K3Na3CaI8 (R-3m) was studied in r2SCAN+rVV10, where its quadrupole coupling size (Na) equals 0.195 MHz, its highest NQR line (Na) equals 0.098 MHz, its field gradient Vzz (Ca) equals 0.28 ×10²¹ V/m², its field gradient's asymmetry (Ca) equals 0.00, its quadrupole coupling size (Ca) equals 0.279 MHz and its highest NQR line (Ca) equals 0.060 MHz.